DFT results

Compound & Space group & Case & Theory & Result \\
\hline
SrBeSbH & P3m1 & - & DD-PBE0 & calculated smallest direct gap 2.724 eV \\
Sc$_4$HgAs$_4$S & R3m, rhombohedral & - & r²SCAN & calculated smallest direct gap 1.830 eV \\
ordered Na$_{0.5}$Li$_{1.5}$Se & P$\bar{4}$m2, tetragonal & - & DD-r2SCANH & calculated smallest direct gap 4.854 eV \\
RaPbSO6 & P312 & - & HSE06 & calculated smallest direct gap 3.052 eV \\
Hg$_2$Mg$_5$S$_6$Se & Imm2, orthorhombic & - & HSE06 & calculated smallest direct gap 1.765 eV \\
AgLi$_2$NaI$_4$ & I$\bar{4}$2m, tetragonal & - & GGA-PBEsol & calculated smallest direct gap 3.067 eV \\
Be3ZnSeTe3 & Pm & -2% biaxial strain in the (100) plane & HSE06 & calculated smallest direct gap 2.132 eV; energy difference ΔE with respect to the unstrained lattice 8.175 meV per atom; average of the two in-plane principal stresses (tension taken as positive) -2.992 GPa \\
Al$_4$In$_2$P$_3$As$_3$ & P3m1, trigonal & biaxially strained by +2% in the (0001) plane, cell otherwise fixed & PBE0 & calculated smallest direct gap 2.271 eV \\
Be$_3$Zn$_3$Se$_5$Te & P3m1, trigonal & - & r2SCAN0 & calculated smallest direct gap 3.677 eV \\
Sc$_4$Ba$_3$O$_9$ & R$\bar{3}$, rhombohedral & (11$\bar{2}$0)-plane biaxial strain: +3% & DD-r2SCANH & calculated smallest direct gap 5.934 eV \\
BeCsSb & P$\bar{6}$m2, hexagonal & - & HSE06 & calculated smallest direct gap 1.410 eV; reciprocal of the direction-averaged inverse hole effective mass 0.300 m_e \\
ferroselite (FeSe$_2$) & - & - & r2SCANh & calculated smallest direct gap 2.058 eV \\
Mg2In2O5 & R3m & - & DD-r2SCANH & calculated smallest direct gap 4.365 eV \\
TiMgSe$_3$ & R$\bar{3}$, rhombohedral & - & N12-SX & calculated smallest direct gap 1.472 eV \\
Mg4BiSbN6 & Cm & - & HSE06 & calculated smallest direct gap 2.033 eV \\
Al$_3$GaAs$_3$Sb & P3m1, trigonal & biaxially strained by +2.4% in the (0001) plane, cell otherwise fixed & B1WC & calculated smallest direct gap 0.833 eV; energy difference ΔE with respect to the unstrained lattice 13.72 meV per atom; average of the two in-plane principal stresses (tension taken as positive) 3.729 GPa \\
CdBa$_2$B$_2$O$_6$ & C2/m, monoclinic & +3% [010] uniaxial strain, lateral dimensions fixed & GGA-PBEsol & calculated smallest direct gap 3.206 eV \\
In3AlSe6 & Cm & - & DSH & calculated smallest direct gap 1.641 eV \\
Zr$_2$HfSiO$_8$ & I$\bar{4}$2m, tetragonal & pressure: 10 GPa & CAM-B3LYP & calculated smallest direct gap 9.611 eV \\
InScSb$_2$S$_6$ & R3m, rhombohedral & (0001)-plane biaxial strain: -1.5% & optB88-vdW & calculated smallest direct gap 0.972 eV \\
ZrTi2Pt3Si3 & P3m1 & -2% biaxial strain in the (0001) plane & GGA-PBEsol & calculated smallest direct gap 1.377 eV \\
MgTl$_2$F$_4$ & I4/mmm, tetragonal & - & EV93 & calculated smallest direct gap 4.099 eV \\
AlInPAs & Pmm2, orthorhombic & (010)-plane biaxial strain: -3.6% & WC & calculated smallest direct gap 0.786 eV \\
ScAl5N6 & P31m & - & DD-RSH-CAM & calculated smallest direct gap 5.948 eV \\